First-principles data

According to DFT-PBE, AlCu (P4/nmm) has a resistivity–mean free path product in the basal plane of 7.034 10⁻¹⁶ Ω m² and a ρλ along the c-axis of 7.966 10⁻¹⁶ Ω m².
According to DFT-PBE, Zn3InAlO6 (R3m) (-0.75% uniaxial strain along [11-20]) has a volume of 11.9 Å3/atom.